When CF3COOH adsorbate on the clean (111) surface of iridium (0.98 intact molecules per nm²) is calculated with vdW-DF2, the shortest bond from adsorbate C to surface Ir is 2.17 Å. We ran rev-vdW-DF2 on EtCp adsorbed on Al/Ir-terminated IrAl(110) and found that its shortest bond from adsorbate C to surface Ir is 2.21 Å and its longest C-C bond length within the adsorbate is 1.52 Å. We ran r2SCAN+rVV10 on AlMe3 adsorbed on bare IrO2(110) (0.83 intact molecules per nm²) (remark: the thin slab distorts; at best metastable, as a reacted form is lower in r2SCAN+rVV10) and found that its shortest bond from adsorbate C to surface Ir is 2.41 Å, its shortest bond from adsorbate H to surface Ir is 1.96 Å, its largest change in C-H bond length on adsorption is 0.037 Å and its largest change in Al-C bond length on adsorption is -0.023 Å. We ran rev-vdW-DF2 on CH3CHO(ads) on IrSi(011) (b < a < c setting) with outermost Si layer and found that its shortest bond from adsorbate C to surface Ir is 2.18 Å, its shortest bond from adsorbate C to surface Si is 2.38 Å, its shortest bond from adsorbate O to surface Si is 1.67 Å, its longest C-H bond length within the adsorbate is 1.11 Å, its C-C bond length within the adsorbate is 1.51 Å and its C-O bond length within the adsorbate is 1.45 Å.